hexagonal RbMo3Te3 (rubidium molybdenum telluride) in P63/m
functional: r2SCAN+rVV10
rigidity modulus: 21 GPa
E-modulus: 52 GPa

tetragonal OsBeGe (osmium beryllium germanide) in I4mm
functional: r2SCAN
rigidity modulus: 174 GPa
E-modulus: 416 GPa

tetragonal CaBeO2 (calcium beryllium oxide) in I-42d
functional: r2SCAN
rigidity modulus: 56.3 GPa
E-modulus: 149 GPa

orthorhombic TmCo2ScO6 (thulium cobalt scandium oxide) in Pmn21
functional: PBE
rigidity modulus: 98 GPa
E-modulus: 255 GPa

tetragonal CrHfN (chromium hafnium nitride) in P4/nmm, no spin
functional: r2SCAN
rigidity modulus: 140 GPa
E-modulus: 358 GPa

orthorhombic C4 S1 Sc1 Y2 in Imm2
functional: r2SCAN
rigidity modulus: 55 GPa
E-modulus: 143 GPa

tetragonal Co2BeGe2 (cobalt beryllium germanide) in I4/mmm
functional: r2SCAN
rigidity modulus: 74 GPa
E-modulus: 192 GPa

tetragonal V2Ga intermetallic in I4/mcm
functional: PBE
rigidity modulus: 82 GPa
E-modulus: 209 GPa

PaIrSn in F-43m
functional: r2SCAN+rVV10
rigidity modulus: 54.3 GPa
E-modulus: 146 GPa

V5C4 in I4/m
functional: r2SCAN
rigidity modulus: 166 GPa
E-modulus: 406 GPa

WO2Cl2 in Cc
functional: r2SCAN+rVV10
rigidity modulus: 18 GPa
E-modulus: 47 GPa

orthorhombic Rh4PbAs3 (rhodium lead arsenide) in Imm2
functional: r2SCAN
rigidity modulus: 58 GPa
E-modulus: 155 GPa